Calculated properties

Crystal  System  Method  Remark  ΔE_ads relative to the clean surface (positive = weaker adsorption) [eV]
(CH3)2NNH2 adsorbed on the (0001) face of ruthenium already covered with 1.9 cyclopentadienyl ligands per square nanometer  cell cross-section 1.59 nm^2  optB88-vdW//rev-vdW-DF2  the same calculation in rev-vdW-DF2 missed its lab check on clean surfaces; the clean surface's cell may differ in width  0.49
CH2OH on Rh(111) with 1.9 preadsorbed MeCp ligands per nm²  cell cross-section 1.57 nm^2  RPBE//rev-vdW-DF2  the same calculation in rev-vdW-DF2 missed its lab check on clean surfaces; the clean surface's cell may differ in width  0.22